First-principles data

monoclinic CdTl2K2F6 [C2/m, monoclinic] by DFT-r2SCAN → Bader partial charge averaged over K sites 0.88 e, Bader partial charge averaged over Tl sites 0.84 e, Bader partial charge averaged over Cd sites 1.46 e, Bader partial charge averaged over F sites -0.82 e
SrSO4 [I41/a] by DFT-r2SCAN → Bader partial charge averaged over Sr sites 1.73 e, Bader partial charge averaged over S sites 4.10 e, Bader partial charge averaged over O sites -1.46 e
orthorhombic Al10Ru2Ce [Cmcm, orthorhombic] by DFT-r2SCAN → Bader partial charge averaged over Ce sites 1.28 e, Bader partial charge averaged over Ru sites -5.06 e, Bader partial charge averaged over Al sites 0.88 e
Sr2ZnH6 [P-3m1] by DFT-r2SCAN → Bader partial charge averaged over Sr sites 1.47 e, Bader partial charge averaged over Zn sites 0.78 e, Bader partial charge averaged over H sites -0.62 e